{"formula": "Ca7N2Sb3", "sg": "Cmmm", "xc": "DFT (r2SCAN)", "ΔH_f [eV atom⁻¹]": -1.2}
{"formula": "Ga4Pd7Y3", "sg": "C2/m", "xc": "DFT (r2SCAN)", "Im ε_inter at ħω = 3 eV": 12, "Im ε_inter at ħω = 5 eV": 5.7}
{"formula": "Br4O3Pa2", "sg": "C2/m", "xc": "r2SCAN+rVV10 shifted to the HSE06 gap", "RI at 589 nm (along b)": 2.28, "589 nm refractive index along an indicatrix axis inclined at 20° to a": 2.30, "n(589 nm) at 38° from c": 2.46}
{"formula": "CmSiS3", "sg": "P21/c", "xc": "DFT (r2SCAN)", "magnitude of the Cm spin magnetic moment with spin-orbit coupling [μ_B]": 6.57, "total spin moment (SOC included) [μB per formula unit]": 6.84}
{"formula": "AlFeO5Ti", "sg": "Cmc21", "xc": "hybrid DFT (HSE06)", "calculated energy band gap [eV]": 3.7}
{"formula": "SV3", "sg": "I-42m", "xc": "DFT (r2SCAN)", "V 3d projected DOS at the Fermi level (states/eV per V atom)": 0.94, "S 3p projected DOS at the Fermi level (states/eV per S atom)": 0.039}
{"formula": "InO8Pd6", "sg": "Fm-3m", "xc": "DFT (r2SCAN)", "mean atomic volume [Å³/atom]": 14}
{"formula": "ClF2In", "sg": "P42/mnm", "xc": "DFT (r2SCAN)", "m_e* [m_e]": 0.45}